PBEsol+DMFT run on ordered Ti0.5Hf0.5WN2 (Pmm2) finished: largest paramagnetic-state d-shell local moment at long times = 0.164 μ_B, largest instantaneous d-shell moment m_inst = 1.422 μ_B, quasiparticle mass enhancement factor m*/m_b = 1.095
PBEsol run on Ba3Ti2O7 (Fmm2) finished: cell volume per atom = 14 Å^3/atom
WC+SOC run on Mg2LiAg (Fm-3m), on the lattice of Mg2PtAg finished: D(E) averaged from about 0.2 eV below to about 0.2 eV above E_F = 0.325 states/eV per atom, mean Fermi velocity ⟨v_F⟩ = 10.31 10⁵ m/s
HSEsol run on KNa2As (Immm) finished: calculated energy band gap = 1.2 eV